Task: estimate the DFT (PBEsol) result for GeHf2O8Ti in P2/m (on the lattice of Hf2SnGeO8).
Answer: calculated bandgap 1.99 eV

Q: What does DFT (PBE) give for a freestanding sheet of GeS2SeSnTe (+3% uniaxial strain in its plane, at right angles to a shortest lattice vector, other dimensions held)?
A: The calculated bandgap is 0.00 eV.

Task: estimate the hybrid DFT (HSE06) result for BaTi2SnO6 in Fm-3m.
Answer: calculated bandgap 2.48 eV

Task: estimate the DFT (PBEsol) result for F3NaNi in Pm-3m (remark: doubtful).
Answer: calculated bandgap 0.00 eV

Q: What does RPBE give for HfMg2O6Ti in R3 (on the lattice of Mg2TiGeO6)?
A: The calculated bandgap is 4.01 eV.

Task: estimate the DFT (r2SCAN) result for Ge2SiSn in Pm (-1.5% biaxial strain in the (100) plane).
Answer: calculated bandgap 0.00 eV

Q: What does r2SCAN+rVV10 give for Pb2TiSnO6 in P4mm (-2% uniaxial strain along [110])?
A: The calculated bandgap is 1.65 eV.

Task: estimate the DFT-LDA result for TiZrSi4 in Amm2.
Answer: calculated bandgap 0.00 eV

Task: estimate the hybrid DFT (HSE06) result for AlMnO6Sc2 in P4/mmm (at 8 GPa).
Answer: calculated bandgap 0.00 eV

Q: What does LAK give for YAl5N6 in P2/m?
A: The calculated bandgap is 2.67 eV.

Q: What does rev-vdW-DF2 give for strontium in Fm-3m?
A: The calculated bandgap is 0.00 eV.
When it is measured, the band gap is 0 eV (fcc, a metal, no gap).

Q: What does PBE0@PBE give for antimony selenoiodide in Pnma?
A: The calculated bandgap is 2.58 eV.
As measured, it has a band gap of 1.7 eV.